Calculated properties

## ordered Sn0.5Ge0.5Pb4 (#44)
WC results
DOS near E_F (about ±0.2 eV): 0.256 states/eV per atom

## Co2Pd2Mn (#107)
HSE06 results
DOS near E_F (about ±0.2 eV): 0.365 states/eV per atom
spin polarization around the Fermi energy: -44.94 %
largest atomic spin magnetic moment: 3.989 Bohr magnetons

## FeCoIn (P63/mmc)
WC results
DOS near E_F (about ±0.2 eV): 0.851 states/eV per atom
spin polarization around the Fermi energy: -35.44 %
largest atomic spin magnetic moment: 2.499 Bohr magnetons

## ReZrSe4 (Cmmm)
r²SCAN+rVV10 results
DOS near E_F (about ±0.2 eV): 0.495 states/eV per atom
spin polarization around the Fermi energy: -6.89 %
largest atomic spin magnetic moment: 1.497 Bohr magnetons

## PdPt4 (C2/m)
BEEF-vdW results
DOS near E_F (about ±0.2 eV): 1.862 states/eV per atom

## Hf5NbCo4 (P4/mmm)
PBEsol results
DOS near E_F (about ±0.2 eV): 0.897 states/eV per atom
spin polarization around the Fermi energy: -7.03 %
largest atomic spin magnetic moment: 0.672 Bohr magnetons

## CaGd3Se4 (Cmmm)
WC results
remark: not the ground state
DOS near E_F (about ±0.2 eV): 1.137 states/eV per atom
spin polarization around the Fermi energy: -67.69 %
largest atomic spin magnetic moment: 6.817 Bohr magnetons

## ordered Mo0.5W0.5AlCo2 (#38), on the lattice of MoWIr2Co4
PBEsol results
DOS near E_F (about ±0.2 eV): 0.784 states/eV per atom
spin polarization around the Fermi energy: 0.20 %
largest atomic spin magnetic moment: 0.353 Bohr magnetons

## Mn2RhN (P-6m2)
HSE06 results
remark: doubtful: a missing or small moment may come from starting with too little spin, or none
DOS near E_F (about ±0.2 eV): 0.740 states/eV per atom
average Fermi velocity: 3.529 10⁵ m/s

## Ge3Si4 (#166)
vdW-DF-cx results
DOS near E_F (about ±0.2 eV): 0.361 states/eV per atom

## LaPt2Ni (#123)
BEEF-vdW results
DOS near E_F (about ±0.2 eV): 0.862 states/eV per atom
average Fermi velocity: 2.993 10⁵ m/s
G_VRH: 45.23 GPa
Hill-averaged Young's modulus: 120.2 GPa
second-order elastic constant C11: 160.5 GPa
second-order elastic constant C12: 83.67 GPa

## CuSb (P21/m)
LDA results
DOS near E_F (about ±0.2 eV): 0.419 states/eV per atom
average Fermi velocity: 9.441 10⁵ m/s

## HfTi2Cr2N5 (#160), +0.8% biaxial strain in the (0001) plane
LDA results
DOS near E_F (about ±0.2 eV): 0.448 states/eV per atom
spin polarization around the Fermi energy: 15.01 %
largest atomic spin magnetic moment: 2.438 Bohr magnetons

## Sc3Sn (Pm-3m)
SCAN results
DOS near E_F (about ±0.2 eV): 2.002 states/eV per atom
average Fermi velocity: 2.013 10⁵ m/s

## manganese aluminum (#221)
LDA (VWN) results
DOS near E_F (about ±0.2 eV): 1.093 states/eV per atom
average Fermi velocity: 2.648 10⁵ m/s
spin polarization around the Fermi energy: -82.82 %
largest atomic spin magnetic moment: 1.784 Bohr magnetons
expt.: MnAl (τ, P4/mmm): ordered moment 1.94 μB (for Mn)

## ordered Cd0.4Hg0.6S0.4Te0.6 (#44), at 3 GPa
r2SCAN results
DOS near E_F (about ±0.2 eV): 0.331 states/eV per atom

## RuCu2 (P-3m1)
LDA results
DOS near E_F (about ±0.2 eV): 0.854 states/eV per atom
average Fermi velocity: 4.304 10⁵ m/s

## Ti3NiS6 (#148), +1.6% biaxial strain in the (0001) plane
r2SCAN results
DOS near E_F (about ±0.2 eV): 0.350 states/eV per atom
strain energy per atom: 4.563 meV/atom
mean biaxial stress (tension positive): 2.868 GPa

## A15 Cr3Rh (Pm-3n), +4.5% shear strain between [110] and [001]
optB88-vdW results
DOS near E_F (about ±0.2 eV): 1.681 states/eV per atom

## In2BiSe (R-3m)
r2SCAN results
remark: doubtful
DOS near E_F (about ±0.2 eV): 0.362 states/eV per atom

## Ti2Ag5 (#139)
LDA results
DOS near E_F (about ±0.2 eV): 0.438 states/eV per atom

## FeNiAs (P-62m)
TPSS results
remark: not the ground state
DOS near E_F (about ±0.2 eV): 0.851 states/eV per atom
spin polarization around the Fermi energy: -36.29 %
largest atomic spin magnetic moment: 2.097 Bohr magnetons

## ScPt5As (#123)
LDA results
DOS near E_F (about ±0.2 eV): 0.244 states/eV per atom

## LaNiO2 (P4/mmm)
PBEsol results
DOS near E_F (about ±0.2 eV): 0.316 states/eV per atom
average Fermi velocity: 4.861 10⁵ m/s
spin polarization around the Fermi energy: -8.76 %
G_VRH: 76.25 GPa
Hill-averaged Young's modulus: 198.9 GPa
second-order elastic constant C11: 337.3 GPa